DFT results

| Compound | Space group | Theory | Magnetic moment per atom [μB per atom] |
|---|---|---|---|
| tetragonal Pd₂Ga₃Ge | P4̄m2, no. 115 | r²SCAN | 0.00 |